## rock-salt ZnO in Fm-3m, -1.5% uniaxial strain along [111], other dimensions held
r2SCAN+D4 results
strain energy per atom: 2.229 meV per atom
σ_uniaxial (tensile > 0): -4.977 GPa

## SrZrO3 in Pnma, +2% biaxial strain in the (001) plane, other dimensions held
r2SCAN+D3(BJ)-ATM+SOC results
strain energy per atom: 12.39 meV per atom
average in-plane normal stress (+ tensile, − compressive): 6.898 GPa

## RbGaH₄ in F-43m, #216, ε_biax = +0.5% in the (111) plane
LDA results
strain energy per atom: 0.062 meV per atom
average in-plane normal stress (+ tensile, − compressive): 0.114 GPa

## caesium lead bromide in Cmcm, #63, ε_biax = +1.2% in the (010) plane
PBEsol results
strain energy per atom: 0.668 meV per atom
average in-plane normal stress (+ tensile, − compressive): 0.243 GPa

## CaBi₂O₆ in P-31m, #162, ε_biax = +1% in the (0001) plane
r2SCAN results
strain energy per atom: 2.176 meV per atom
average in-plane normal stress (+ tensile, − compressive): 2.350 GPa

## SnB₂TiS₆ in R-3, #148, ε_biax = +0.5% in the (0001) plane
PET-OMat-S (machine-learned potential) results
strain energy per atom: 0.307 meV per atom
average in-plane normal stress (+ tensile, − compressive): 0.505 GPa

## InPS₃Se in P1, #1, +1.5% [001] uniaxial strain
N12 results
strain energy per atom: 0.317 meV per atom
σ_uniaxial (tensile > 0): 0.401 GPa

## gallium(I) chloride in Cmcm, #63, +0.8% [001] uniaxial strain
r2SCAN+D3(BJ) results
remark: doubtful: it relaxed to a cell whose proportions differ from the given one's by over 8%
strain energy per atom: 0.299 meV per atom
σ_uniaxial (tensile > 0): 0.573 GPa

## Pb₅SeTe₄ in C2/m, #12, ε_biax = +2% in the (010) plane
LDA results
strain energy per atom: 7.504 meV per atom
average in-plane normal stress (+ tensile, − compressive): 1.831 GPa

## BeLiVO₄ in I-4, #82, +2.25% biaxial strain in (100), no Poisson relaxation
SevenNet-0 (machine-learned potential) results
strain energy per atom: 3.999 meV per atom
average in-plane normal stress (+ tensile, − compressive): 2.377 GPa

## GaAlN₂ in Cm, #8, +1.5% [100] uniaxial strain
SevenNet-l3i5 (machine-learned potential) results
strain energy per atom: 2.034 meV per atom
σ_uniaxial (tensile > 0): 3.894 GPa

## Na2CaHfTe4 in P2/m, -2.4% biaxial strain in the (001) plane, other dimensions held
optB88-vdW results
strain energy per atom: 10.21 meV per atom
average in-plane normal stress (+ tensile, − compressive): -2.345 GPa